Calculated properties

ceria (CeO<sub>2</sub>), Pb substituting for Ce / DD-RSH-CAM / nearest-neighbour Pb–O distance, charge state +4 2.12 angstrom / Pb off-site displacement, q = +4 0.50 angstrom / nearest-neighbour Pb–O distance, charge state +3 2.12 angstrom / Pb off-site displacement, q = +3 0.45 angstrom / nearest-neighbour Pb–O distance, charge state +2 2.14 angstrom / Pb off-site displacement, q = +2 0.35 angstrom
hydroxyl-terminated α-Al<sub>2</sub>O<sub>3</sub>(0001) at a bridging OH coverage of 15.3 nm⁻², C atom (in a molecule with no bond to the surface; bonded to 2 H, C and S) of intact adsorbed HexSH, adsorbate coverage of 0.73 per nm² / r2SCAN ΔSCF on r2SCAN+rVV10 geometries (remark: its lab check passed, but had no case like this) / C 1s binding energy (referenced to the vacuum level of the adsorbate-free surface, calibrated to one measured line) 290.04 eV
Ni_ads on free-standing monolayer penta-PdS<sub>2</sub> / HSE06 (remark: such values missed their lab check) / (0/+) donor level above the valence band 0.00 eV / (0/+) donor level below the conduction band 2.19 eV / ε(+1/0) vs. vacuum -6.21 eV / (-/0) acceptor level above the valence band 1.90 eV / (-/0) acceptor level below the conduction band 0.29 eV / ε(0/-1) vs. vacuum -4.31 eV
Cu (Fm-3m), Si-Ti pair (Si on Cu's site and Ti on Cu's site), 108-site supercell, 2.63 Å apart, on lattice sites 2.53 Å apart, sharing 4 host neighbours / r2SCAN / relaxation volume change ΔV<sub>rel</sub> on pairing 0.3 Å^3 / maximum displacement d<sub>max</sub> of the host atoms 0.05 angstrom / q<sub>Bader</sub>(Si) -0.06 e / shortest Si-Cu interatomic distance 2.44 angstrom / displacement of Si from the ideal lattice site 0.08 angstrom / q<sub>Bader</sub>(Ti) 1.37 e
wurtzite aluminum nitride (P6<sub>3</sub>mc, No. 186), Be substituting for Al neighboring Ti substituting for Al, ground-state structure at each charge state q / r2SCAN (remark: not checked against measurements) / lowest principal value of the force dipole tensor at defect charge q = -1, Fermi level at the top of the valence band (positive when it dilates the crystal) -9.1 eV / elastic dipole P<sub>mid</sub> (intermediate eigenvalue, positive for outward expansion of the crystal), charge -1, E<sub>F</sub> = VBM 5.4 eV / largest eigenvalue of the defect force-dipole tensor at charge -1, with the Fermi level at the valence band edge (positive when the defect expands the lattice) 7.0 eV
homogeneous gas-phase silylation step VCl<sub>4</sub> + Si<sub>2</sub>Cl<sub>6</sub> → V(SiCl<sub>3</sub>)Cl<sub>3</sub> + SiCl<sub>4</sub> / ωB97X-D3(BJ) / ΔS of reaction at 1 bar and 298 K 3.7 J/(mol K) / ΣZPE(products) − ΣZPE(reactants) -0.5 kJ mol⁻¹
amorphous In-Ga-Zn oxide (In:Ga:Zn = 1:1:2), In atom (neighbours O at 2.05, 2.11, 2.17, 2.25, 2.27 and 2.55 Å; nearest metal Zn at 3.14 Å; 2.74 Å from the defect) at interstitial H (charge +1; as a hydroxyl; nearest metals Zn at 2.4 Å, In at 2.6 Å, In at 2.7 Å, Zn at 2.9 Å and Zn at 3.0 Å) / LAK ΔSCF on r2SCAN geometries (remark: not checked against measurements; a learned potential made the glass; without the cell's charged background, about 0.2 eV higher per unit of positive charge) / In 3d chemical shift in binding energy, referenced to the average of all In sites in the defect-free film 0.43 eV
hydroxylated (-111)-oriented monoclinic ZrO<sub>2</sub> surface with 4.5 × 10¹⁴ bridging OH/cm², band of the bend of OH bonded to Hf and Zr (mixed with the Hf-O stretch of OH bonded to Hf and Zr; the lower in wavenumber of 2 such; one mode per cell) at the reacting site after the step O-H* + HfCl4 → O-HfCl3* + HCl, cell covering 1.3 square nanometres / rev-vdW-DF2 (remark: not checked against measurements; the product may have lower forms) / infrared intensity per cell for polarization perpendicular to the surface 8.5 km/mol
elementary step HCN* → CH* + N* on N-covered Ir(111) with 3.9 preadsorbed N atoms per nm², 1.03 nm² of surface per periodic cell / RPBE//rev-vdW-DF2 (remark: not checked against measurements) / reaction energy for separately adsorbed reactants and products -0.12 eV
rutile TiO2 (P42/mnm), vacancy of O, net spin 0 μB at charge +2 and 1 μB at charge +1 / HISS (remark: depends on the cell's size; this method missed its lab check) / (+/2+) double donor level above the valence band 3.34 eV / (+/2+) double donor level below the conduction band 0.81 eV
gaseous MoCl4(PMe3), name: tetrachloro(trimethylphosphine)molybdenum / G0W0@ωB97X-D3(BJ)//ωB97X-D3(BJ) (remark: not checked against measurements) / E<sub>B</sub> of occupied level 19 (numbered from the HOMO, degenerate levels grouped) 23.4 eV / E<sub>B</sub> of occupied level 20 (numbered from the HOMO, degenerate levels grouped) 24.4 eV / E<sub>B</sub> of occupied level 21 (numbered from the HOMO, degenerate levels grouped) 24.9 eV / E<sub>B</sub> of occupied level 22 (numbered from the HOMO, degenerate levels grouped) 25.2 eV
bixbyite-phase In<sub>2</sub>O<sub>3</sub>(111) after hydroxylation, with 3.4 OH/nm² in bridging positions, Mo atom (in F5Mo; bonded to 5 F, and to O of the surface) of reacted MoF6 (split into F5MoO (with O from the slab, on In) and F (on In)), adsorbate coverage of 0.56 per nm² / r2SCAN ΔSCF on r2SCAN+rVV10 geometries (remark: not checked against measurements; other products may be lower; less sure for a transition metal in a compound) / Mo 3d5/2 initial-state shift vs. Mo bound to 6 F in MoF<sub>6</sub>(g) -2.88 eV
the aqueous cleavage of the Si-Sb bond of SiH2(OH)-SbH2 (a cluster model of antimony-doped silicon) by acid hydrolysis with H3O⁺, 3 further explicit waters, etchant at 1 mol/L, associative path / ωB97M-V/C-PCM//B3LYP-D4 (remark: this method missed its lab check; probably too high, as the hydronium must stay beside the bond) / Gibbs free energy of the reactant complex relative to the separated reactants at 25 °C 41.7 kJ mol⁻¹ / Gibbs free energy of TS1 relative to the separated reactants (2 H transfers) at 25 °C 122.1 kJ mol⁻¹ / G(INT1) − G(separated reactants) at 25 °C with the bond intact 90.9 kJ mol⁻¹ / ΔG(separated reactants → adduct Int2) at 25 °C 101.9 kJ mol⁻¹ / Gibbs energy ΔG at 25 °C of transition state 3 (silicon–antimony bond cleavage accompanied by hydrogen transfer) referenced to infinitely separated reactants 104.6 kJ mol⁻¹ / Gibbs free energy change from the separated reactants to the product complex at 25 °C -24.1 kJ mol⁻¹
Ca-Sn co-doped wurtzite GaN with 4.17% Ca and 4.17% Sn on the cation sites, cell and ions relaxed to zero stress, single Ga<sub>44</sub>Ca<sub>2</sub>Sn<sub>2</sub>N<sub>48</sub> SQS cell / HSE06 (remark: not checked against measurements) / basal-plane static dielectric constant at fixed strain 9.53 / static dielectric constant along c at fixed strain 10.66
Zn/Si co-substituted AlN in the layered hexagonal phase, kept flat, with cation-site fractions of 16.7% and 16.7%, respectively, in-plane lattice fixed to that of wurtzite (0001) at -1% biaxial strain, one Al<sub>32</sub>Zn<sub>8</sub>Si<sub>8</sub>N<sub>48</sub> special quasirandom structure / r2SCAN+rVV10 / effective CN of N 3.3 / average bond distance of N to its bonded neighbors 1.790 angstrom
tungsten disilicide (WSi<sub>2</sub>) (I4/mmm, No. 139), interstitial Si / r2SCAN (remark: this method missed its lab check on diffusion in compounds; may not be converged with the cell's size) / basal-plane diffusion activation energy Q, E<sub>f</sub> + E<sub>m</sub>, stoichiometric composition at 300 °C 6.34 eV / E<sub>a</sub> of diffusion along [001], formation energy included, stoichiometric material at 300 °C 8.47 eV
N_O defect near the interface between amorphous Al<sub>2</sub>O<sub>3</sub> and the amorphous In<sub>3</sub>GaZn<sub>2</sub>O<sub>8</sub> beneath it, 3-coordinated site (all Al) in amorphous Al<sub>2</sub>O<sub>3</sub>, 0.2 Å away from interface 1 / TASK (remark: one site in one model; shallow levels aren't counted) / thermodynamically stable charge state with E<sub>F</sub> at the valence band maximum of amorphous In<sub>3</sub>GaZn<sub>2</sub>O<sub>8</sub> 2 e / most stable charge state when E<sub>F</sub> lies at the CBM of a-In<sub>3</sub>GaZn<sub>2</sub>O<sub>8</sub> -1 e
ZrSiO4 (I41/amd), Y on Zr's site next to a vacancy of O, charge +1 / r2SCAN / Bader charge of one O atom 4.9 Å from the defect center -1.47 e / Bader charge of one O atom 5.2 Å from the defect center -1.61 e / Bader charge of one Si atom 6.3 Å from the defect center 3.19 e
gas-phase addition Mo((CH3)3CN)2Cl2 + SiH4 → MoH(SiH3NC(CH3)3)((CH3)3CN)Cl2 / ωB97M-V//ωB97X-D3(BJ) / Eckart transmission coefficient for the highest-energy transition state at 100 °C 1 / Eckart transmission coefficient for the highest-energy transition state at 200 °C 1 / Eckart transmission coefficient for the highest-energy transition state at 300 °C 1 / Eckart transmission coefficient for the highest-energy transition state at 400 °C 1
aqueous reaction Sc(OH)<sub>2</sub>(H<sub>2</sub>O)-OSi(OH)<sub>3</sub> + F⁻ (Sc–O cleavage, Sc silicate cluster model), 3 added explicit waters, c(etchant) = 1 mol/L, via initial addition of the new group to the metal / PBE0-D3(BJ)/SMD//B3LYP-D4 (remark: this method missed its lab check; the metal has fewer neighbors than in many solids, so may react far more easily than its film; the metal may hold too few waters; ωB97M-V's barriers on metals are below measured ones; forms with a further bridge, which can be much lower, were left out) / activation free energy at 25 °C (largest rise from the reactants or any earlier minimum) 37.9 kJ mol⁻¹ / lg(k/s⁻¹) per bond from Eyring theory at 25 °C and c(etchant) = 1 mol/L 6.2
beta-gallium oxide (C2/m, No. 12), N substituting for O neighboring S substituting for O, charge state +3, at the O site coordinated by 3 Ga at 1.84–1.94 Å / r2SCAN / avg. Bader charge (2 O sites, 4.1 Å from defect center) -1.29 e / Bader charge of one Ga atom 4.5 Å from the defect center 1.97 e
clean InP(110), surface P atom (bonded to 2 F and N of the adsorbate; 0.8 Å above the adsorbate-free surface's top heavy atom) beside reacted NF3 (split into N (on In and P), 2 × F (on P) and F (on In)), adsorbate coverage of 0.68 per nm² / PBEsol ΔSCF on r2SCAN+rVV10 geometries (remark: its lab check passed, but had no case like this; other products may be lower) / P 2p3/2 binding energy (referenced to the vacuum level of the adsorbate-free surface, calibrated to one measured line) 137.49 eV / P 2p3/2 chemical shift referenced to the substrate's own P 2p3/2 line 3.98 eV
reaction Al(EtCp)I2* → Al(EtCp)I* + I* on Al-terminated Ni2Al3(10-11) / harmonic transition-state theory on r2SCAN+rVV10//rev-vdW-DF2 (remark: the same calculation in rev-vdW-DF2 missed its lab check on barriers; an adsorbate's ring lies on the surface, and has nearly left its metal) / log10 of the rate constant of the forward reaction in s⁻¹ at 200 °C 11.7 / log10 of the rate constant of the forward reaction in s⁻¹ at 300 °C 11.8 / log10 of the rate constant of the forward reaction in s⁻¹ at 400 °C 11.9
the reaction Ir(PF3)* → Ir* + PF3* on Si-terminated IrSi(011) (axes b < a < c) precovered with 10.2 P per nm², 1.57 nm² cell / r2SCAN+rVV10//rev-vdW-DF2 (remark: the same calculation in rev-vdW-DF2 missed its lab check on clean surfaces' barriers; the surface itself rearranges; the layer rearranges into a higher form than its reference, and a lower one may exist; an adsorbed state may be short-lived) / activation energy of the reverse reaction from the separately adsorbed products 0.55 eV
Si dangling bond (backed by three C) with added S near the interface of nitrided SiO2 on the polar faces of 4H-SiC, d = 0.7 Å into 4H-SiC, interface 1, 4H-SiC (0001) (Si face)/nitrided SiO<sub>2</sub> / HISS (remark: one site in one model; shallow levels aren't counted; a lower structure may be missing; the passivant also bonds to other atoms; its depth differs with its charge) / equilibrium defect charge at E<sub>F</sub> − E<sub>V</sub> = 0, referenced to the 4H-SiC valence band 1 e / q at E<sub>F</sub> = E<sub>CBM</sub> (4H-SiC) -1 e
gaseous Mn(CF3)(CO)4, name: tetracarbonyl(trifluoromethyl)manganese / G0W0@ωB97X-D3(BJ)//ωB97X-D3(BJ) (remark: not checked against measurements) / E<sub>B</sub> of occupied level 13 (numbered from the HOMO, degenerate levels grouped) 18.4 eV / E<sub>B</sub> of occupied level 14 (numbered from the HOMO, degenerate levels grouped) 19.2 eV / E<sub>B</sub> of occupied level 15 (numbered from the HOMO, degenerate levels grouped) 19.4 eV / E<sub>B</sub> of occupied level 16 (numbered from the HOMO, degenerate levels grouped) 19.7 eV / E<sub>B</sub> of occupied level 17 (numbered from the HOMO, degenerate levels grouped) 20.3 eV / E<sub>B</sub> of occupied level 18 (numbered from the HOMO, degenerate levels grouped) 22.5 eV
In-Zn-O in the amorphous phase (In:Zn at. ratio 2:1), O atom (bonded to 1 In and 3 Zn; 2.57 Å from the defect) at interstitial H (charge +1; as a hydroxyl; nearest metals Zn at 2.4 Å, Zn at 2.6 Å, In at 2.7 Å, In at 2.9 Å and In at 2.9 Å) / r2SCAN (remark: such values missed their lab check; a learned potential made the glass) / ¹⁷O C_Q -2.98 MHz / electric field gradient asymmetry parameter 0.69
a-InGaZnO<sub>4</sub> surface at a coverage of 6.9 OH/nm², band of the Mo-O stretch of O bonded to Mo (one mode per cell) at the reacting site after the step O-MoO2Cl* + H2O → O-MoO2(OH)* + HCl (earlier: MoO2Cl2 binds at O-H and loses Cl as HCl), cell covering 1.2 square nanometres / r2SCAN+rVV10 (remark: not checked against measurements; one small patch, and a learned potential made the glass; the product may have lower forms) / infrared intensity per cell for polarization perpendicular to the surface 14 km/mol
Ga-Zn-O in the amorphous phase (Ga:Zn at. ratio 1:1), O atom (bonded to 2 Ga and 1 Zn; 2.55 Å from the defect) at interstitial H (charge +1; as a hydroxyl; nearest metals Ga at 2.3 Å, Ga at 2.3 Å, Zn at 2.4 Å, Ga at 2.7 Å and Zn at 3.0 Å) / HSE06 on r2SCAN geometries (remark: such values missed their lab check; a learned potential made the glass; includes a lasting rearrangement of the glass) / ¹⁷O C_Q 2.99 MHz
otherwise hydrogen-terminated Ge(110) surface, reaction BCl3(g) → BCl2* + Cl* (dissociative adsorption) at two bonded surface atoms (bare Ge and bare Ge), cell cross-section 1.36 nm² parallel to the surface / r2SCAN+rVV10 / B-Ge internuclear distance across the new bond in the optimized product structure 2.07 angstrom / Cl-Ge internuclear distance across the new bond in the optimized product structure 2.21 angstrom
In-Zn-O in the amorphous phase (In:Zn at. ratio 1:2), O atom (bonded to 4 Zn; 3.30 Å from the defect) at an O vacancy (charge +2; the missing O was bonded to 1 In and 3 Zn; nearest metals Zn at 1.8 Å, In at 2.5 Å, Zn at 2.5 Å, Zn at 2.6 Å and In at 3.3 Å) / r2SCAN (remark: not checked against measurements; a learned potential made the glass; includes a lasting rearrangement of the glass; without the cell's charged background, about 0.2 eV higher per unit of positive charge; with the core hole its sign may differ) / initial-state contribution to the O 1s binding energy shift from the average over O atoms in the defect-free film 0.30 eV / O 1s BE shift (initial state only, same atom, defective minus pristine) 0.01 eV
zinc-blende GeSi (F-43m), Fe on Ge's site, ordered model, charge -1, 1 unpaired electron / r2SCAN + T-matrix (remark: not checked against measurements; leaves out scattering by the defect's spin or reorientation; rough, as its electronic state depends on the k-points; the real, disordered material conducts heat much less well) / lowest resonance frequency of phonon scattering from scattering phase shifts, sharp and broad resonances alike 1.3 THz